Computed values

compound, space group, case, theory, remark, result
Ti6VRh5, Cmmm, "(010) surface, 6.4 Å film", r²SCAN, doubtful, D(E) averaged from about 0.2 eV below to about 0.2 eV above E_F 0.860 states/eV per atom
intermetallic MgScNi, "P4/mmm, no. 123", "(110) facet, d_slab = 6.7 Å", HSE06, -, D(E) averaged from about 0.2 eV below to about 0.2 eV above E_F 0.501 states/eV per atom
BaMn2Bi2, I4/mmm, "(100) surface, 6.8 Å film", r²SCAN, not the ground state, D(E) averaged from about 0.2 eV below to about 0.2 eV above E_F 0.373 states/eV per atom; max. atomic spin moment m_s 3.741 μB
intermetallic ScTiIr, -, "film, in (001) orientation,, ≈8-Å-thick layer, indices in the ordered crystal's lattice basis", HSE06, -, D(E) averaged from about 0.2 eV below to about 0.2 eV above E_F 0.636 states/eV per atom
intermetallic La₂Pd₆Sn, "P-3m1, no. 164", "(10-11) facet, d_slab = 11.6 Å", mBEEF, -, D(E) averaged from about 0.2 eV below to about 0.2 eV above E_F 0.508 states/eV per atom
intermetallic Pt₄Cu₅Al, "P-1, no. 2", "(001) facet, d_slab = 11.5 Å", HSE06, -, D(E) averaged from about 0.2 eV below to about 0.2 eV above E_F 0.251 states/eV per atom
MoPd4, R-3m, "(10-11) surface, 4.7 Å film", HSE03, doubtful, D(E) averaged from about 0.2 eV below to about 0.2 eV above E_F 0.694 states/eV per atom
intermetallic Co₂Ni₃Al₂, "C2/m, no. 12", -, HSE06, -, D(E) averaged from about 0.2 eV below to about 0.2 eV above E_F 0.280 states/eV per atom; electron spin polarization in an energy window around E_F -14.99 %
intermetallic Pt₄CuSn, "C2/m, no. 12", "(100) facet, d_slab = 6.6 Å", HSE06, -, D(E) averaged from about 0.2 eV below to about 0.2 eV above E_F 0.418 states/eV per atom
scandium nitride (Sc₂N), "I4₁/amd, no. 141", "(001) facet, d_slab = 4.7 Å", r²SCAN, -, D(E) averaged from about 0.2 eV below to about 0.2 eV above E_F 0.850 states/eV per atom
intermetallic V₂Pd₅, "C2/c, no. 15", "(001) facet, d_slab = 10.4 Å", HSE06, -, D(E) averaged from about 0.2 eV below to about 0.2 eV above E_F 0.358 states/eV per atom; electron spin polarization in an energy window around E_F 2.22 %; max. atomic spin moment m_s 1.997 μB
MgY4In3, -, "(100) film, about 10 Å thick ({110} on the underlying cubic axes)", HSE06, -, D(E) averaged from about 0.2 eV below to about 0.2 eV above E_F 0.551 states/eV per atom